formula, space group, case, functional, remark, result
ZnCo₂Mn, "Fm3̄m, #225", -, DFT (r2SCAN), -, "near-Fermi-level density of states (DOS, window half-width ≈ 0.4 eV) 0.944 states/eV per atom; spin polarisation of the electronic states near the Fermi level -46.69 %; largest on-site spin moment 3.180 μB"
ZrHfAsP, "P6̄m2, #187", "selenium substitutional on phosphorus (SeP), on 1 of 8 sublattice sites", hybrid DFT (HSE06), -, "near-Fermi-level density of states (DOS, window half-width ≈ 0.4 eV) 0.241 states/eV per atom"
Cd₄SSe₃, "C2/m, #12", "neutral interstitial hydrogen atom (Hᵢ), 32 atoms per supercell", DFT (r2SCAN), -, "near-Fermi-level density of states (DOS, window half-width ≈ 0.4 eV) 0.070 states/eV per atom"
FeCo2Ga4, I4/mmm, "neutral Fe-on-Ga antisite, 28-atom cell", BEEF-vdW, doubtful, "near-Fermi-level density of states (DOS, window half-width ≈ 0.4 eV) 0.561 states/eV per atom; spin polarisation of the electronic states near the Fermi level -5.55 %; total magnetization of the cell 5.494 μB; largest on-site spin moment 2.848 μB"
Cu₂Te, "C2/m, #12", -, r²SCAN+D3(BJ)+SOC, -, "near-Fermi-level density of states (DOS, window half-width ≈ 0.4 eV) 0.224 states/eV per atom"
Cu₂VNbGe₄, "P4mm, #99", "neutral copper monovacancy (v_Cu), 32 atoms per supercell", vdW-DF-C09, -, "near-Fermi-level density of states (DOS, window half-width ≈ 0.4 eV) 0.329 states/eV per atom"
CoNbB₂, "Pnma, #62", -, DFT (PBEsol), -, "near-Fermi-level density of states (DOS, window half-width ≈ 0.4 eV) 0.537 states/eV per atom"
Pd₂Pt₅Sc, "C2/m, #12", -, DFT (r2SCAN), -, "near-Fermi-level density of states (DOS, window half-width ≈ 0.4 eV) 0.863 states/eV per atom"
Zn₂CuBa, "R3̄m, #166", "neutral interstitial zinc (Znᵢ), 32 atoms per supercell", DFT (PBEsol), -, "near-Fermi-level density of states (DOS, window half-width ≈ 0.4 eV) 0.572 states/eV per atom"
La2PdAs, Cmcm, "neutral Pd vacancy, 32-atom cell", SOGGA, -, "near-Fermi-level density of states (DOS, window half-width ≈ 0.4 eV) 0.632 states/eV per atom"
GaCoFeV, "F4̄3m, #216", "neutral gallium monovacancy (v_Ga), 32 atoms per supercell", r²SCAN+rVV10, doubtful, "near-Fermi-level density of states (DOS, window half-width ≈ 0.4 eV) 0.555 states/eV per atom; spin polarisation of the electronic states near the Fermi level 11.28 %; total magnetization of the cell 10.86 μB; largest on-site spin moment 2.336 μB"
Cd₃CaO₄, "P4/mmm, #123", "antimony substitutional on cadmium (SbCd) (site 2 of 2), Sb doping level: 16.7%", DFT (r2SCAN), -, "near-Fermi-level density of states (DOS, window half-width ≈ 0.4 eV) 0.113 states/eV per atom"
NbMnIrAl, F-43m, -, DFT-LDA, "doubtful: the average over energy may be far from the value at the Fermi level itself, and can even change the other way", "near-Fermi-level density of states (DOS, window half-width ≈ 0.4 eV) 0.331 states/eV per atom"
Ba₅SbP₂, "Fmmm, #69", "neutral antimony monovacancy (VSb), 32 atoms per supercell", DFT (PBEsol), -, "near-Fermi-level density of states (DOS, window half-width ≈ 0.4 eV) 0.695 states/eV per atom"
Nb₄Ba₃O₁₂, "Im3̄m, #229", "neutral barium monovacancy (VBa), 38 atoms per supercell", DFT (PBEsol), "doubtful: the k-mesh, or the interpolation on it, may be too coarse", "near-Fermi-level density of states (DOS, window half-width ≈ 0.4 eV) 0.149 states/eV per atom"
SnInTi₄, "P6̄m2, #187", -, DFT-LDA, -, "near-Fermi-level density of states (DOS, window half-width ≈ 0.4 eV) 1.124 states/eV per atom"
RuMoV, "P4/nmm, #129", "iron substitutional on vanadium (Fe_V), on 1 of 8 sublattice sites", hybrid DFT (HSE06), -, "near-Fermi-level density of states (DOS, window half-width ≈ 0.4 eV) 0.449 states/eV per atom; spin polarisation of the electronic states near the Fermi level 9.93 %; total magnetization of the cell 4.186 μB; largest on-site spin moment 3.536 μB"
Al₃CuCoRhHf₃, "P6̄, #174", -, DFT (r2SCAN), -, "near-Fermi-level density of states (DOS, window half-width ≈ 0.4 eV) 0.375 states/eV per atom"
LaBaSi₂, "P2₁/m, #11", "hafnium substitutional on barium (HfBa), on 1 of 8 sublattice sites", DFT-LDA, -, "near-Fermi-level density of states (DOS, window half-width ≈ 0.4 eV) 0.697 states/eV per atom"
SnCdAsP, "I2₁2₁2₁, #24", -, rev-vdW-DF2, -, "near-Fermi-level density of states (DOS, window half-width ≈ 0.4 eV) 0.116 states/eV per atom"
Zn₂Pt₇Sr₃, "C2/m, #12", -, DFT (r2SCAN), -, "near-Fermi-level density of states (DOS, window half-width ≈ 0.4 eV) 0.415 states/eV per atom"
Si₈Ge₅Sn₃, "P1, #1", "neutral germanium monovacancy (VGe) (site 2 of 5), 32 atoms per supercell", DFT (r2SCAN), -, "near-Fermi-level density of states (DOS, window half-width ≈ 0.4 eV) 0.180 states/eV per atom"
BiMo₆Se₈, "R3̄, #148", -, DFT (r2SCAN), -, "near-Fermi-level density of states (DOS, window half-width ≈ 0.4 eV) 0.371 states/eV per atom"
Pt2Al3, P-3m1, "Y substituting for Pt, 1 in 12", DFT (r2SCAN), -, "near-Fermi-level density of states (DOS, window half-width ≈ 0.4 eV) 0.190 states/eV per atom"
Y3Zn, P4/mmm, -, DFT (r2SCAN), -, "near-Fermi-level density of states (DOS, window half-width ≈ 0.4 eV) 1.204 states/eV per atom"
Zn₃Cu₄Mg, "P4/mmm, #123", "neutral zinc monovacancy (VZn) (site 2 of 3), 32 atoms per supercell", BEEF-vdW, -, "near-Fermi-level density of states (DOS, window half-width ≈ 0.4 eV) 0.267 states/eV per atom"
Co₃Fe₁₃, "P4/mmm, #123", -, DFT (r2SCAN), -, "near-Fermi-level density of states (DOS, window half-width ≈ 0.4 eV) 0.557 states/eV per atom; spin polarisation of the electronic states near the Fermi level -49.22 %; GH 93.41 GPa; isotropic Young's modulus in the Voigt–Reuss–Hill (VRH) scheme 241.5 GPa; single-crystal elastic constant C11 278.5 GPa; single-crystal elastic constant C12 152.2 GPa"
Ti₃WZrC₅, "R3m, #160", "lutetium substitutional on zirconium (LuZr), on 1 of 4 sublattice sites", hybrid DFT (HSE06), -, "near-Fermi-level density of states (DOS, window half-width ≈ 0.4 eV) 0.163 states/eV per atom"
hexagonal MoP, -, "fluorine substitutional on phosphorus (FP), F doping level: 5.56%", DFT (r2SCAN), -, "near-Fermi-level density of states (DOS, window half-width ≈ 0.4 eV) 0.448 states/eV per atom"
SnAg₃Mg₃, "P6₃/m, #176", "neutral tin monovacancy (VSn), 28 atoms per supercell", DFT (PBEsol), -, "near-Fermi-level density of states (DOS, window half-width ≈ 0.4 eV) 0.330 states/eV per atom"
Pd₄Ti₄Zr₃Hf, "I4mm, #107", -, DFT (PBEsol), -, "near-Fermi-level density of states (DOS, window half-width ≈ 0.4 eV) 0.776 states/eV per atom; ZrTiPd–HfTiPd mixing energy (P4/mmm endmembers as reference) -0.275 meV/atom"
NiPtTi₆Si₈, "Pm, #6", "neutral titanium monovacancy (VTi) (site 3 of 6), 32 atoms per supercell", DFT-LDA, -, "near-Fermi-level density of states (DOS, window half-width ≈ 0.4 eV) 0.627 states/eV per atom"